Calculated properties

Al<sub>2</sub>O<sub>3</sub>(010) surface (C2/c), 8.6 Å film by optB86b-vdW → ionization potential 7.19 eV
Ti<sub>2</sub>Cd<sub>2</sub>TlCs<sub>3</sub>O<sub>8</sub> (P-4) by r²SCAN → formation energy -2.16 eV per atom
PdPtAuZn (I4/mmm) by r²SCAN → volume 15.2 Å³ per atom
NbCrCa<sub>2</sub>O<sub>6</sub> (P2<sub>1</sub>/c) by PBEsol (remark: not the ground state) → lowest optical phonon at the zone centre (negative if imaginary) 113.2 cm⁻¹
Ta2WMoC4 (P3m1), (11-20) surface, 7.4 Å film by r²SCAN+SOC → calculated band gap 0.00 eV
Rb5Au3O2 (Pbam) by HSE06 → calculated smallest direct gap 1.902 eV
AlGa<sub>9</sub>Mg<sub>2</sub> (P4/mmm), V<sub>Mg</sub><sup>0</sup> center, 24-atom cell, from the pure elements by vdW-DF2 (remark: doubtful: it includes the strain energy of another functional's geometry) → formation energy -0.60 eV
Ta3W2Mo (P3m1), (11-20) surface, 6.8 Å film by r²SCAN → surface energy 3.01 J/m²